We ran r2SCAN+rVV10 on one CH4 molecule in low-density amorphous SiO2 (static, min.-energy site, 1 cell, d(center–nearest atom) = 3.25 Å in pristine glass, min. contact d(H···O) = 2.67 Å) (remark: the glass is a bond-switching model) and found that its largest harmonic wavenumber of the guest species with the host immobilized is 3140 cm-1, its harmonic vibrational frequency of the guest's 2nd highest mode with the glass atoms frozen is 3130 cm-1, its 3rd highest harmonic frequency from the guest-only partial Hessian is 3110 cm-1, its 4th highest guest harmonic frequency in the frozen-host approximation is 3010 cm-1, its 5th highest guest harmonic frequency in the frozen-host approximation is 1550 cm-1 and its 6th highest guest harmonic frequency in the frozen-host approximation is 1540 cm-1.